Simulation summary

compound & space group & theory & result \\
\hline
Ti(SO3)(SO4) & R3 & G0W0@r²SCAN (without spin-orbit coupling, for such light atoms) & calculated direct QP gap (G₀W₀+SOC) 4.65 eV; calculated E_g,dir − E_g (G0W0+SOC) 0.03 eV \\
half-Heusler lanthanum platinum bismuthide (1 0 0) surface & - & r²SCAN+rVV10 & electron work function 3.77 eV \\
BaGaPd & #198 & DFT-r2SCAN & enthalpy of formation -0.70 eV per atom \\
BaMo₂P₂ & #139 & DFT-PBE & enthalpy of formation -0.68 eV per atom \\